Simulation summary

When C7H3F2P [P2_1/m] is calculated with HSE06+D3(BJ) (remark: doubtful: the cell isn't fully relaxed), the calculated direct band gap is 3.692 eV.
When V6CrMn [Cmmm] is calculated with r²SCAN, the calculated band gap E_g is 0.00 eV.
When Ca2CN2H2 [P-3m1] is calculated with AM05 (remark: without LO-TO splitting), the ω_max(Γ) is 2128 cm^-1.
When BaAg2GeSe3S [Cm] (+1.5% biaxial strain in the (010) plane) is calculated with GGA-PBEsol, the DOS within ~0.2 eV of E_F is 0.010 states/eV per atom, the energy relative to the unstrained structure is 2.320 meV per atom and the avg. in-plane stress (+ = tension) is 1.014 GPa.